Cu2V0.5As1.5O7 (C2/c), random alloy by r²SCAN -> alloy formation energy relative to the end members -0.5 meV/atom, mixing enthalpy interaction parameter -0.014 eV per shared site, net spin magnetic moment per atom 0.00 μ_B/atom, crystal density 4.45 g/cc, relative volume deviation from Vegard's law 0.3 %